monoclinic HfO2 [P21/c], N on O's site next to Ti on Hf's site, charge -1, on the O site with 4 Hf at 2.14 to 2.25 Å, atom: Hf with 6 O at 2.04 to 2.25 Å and 1 N at 2.16 Å, 2.2 Å from the defect by DFT-r2SCAN => net Bader charge on Hf in the ground state 2.60 e, Hf Bader charge variation ΔQ with respect to the perfect lattice -0.05 e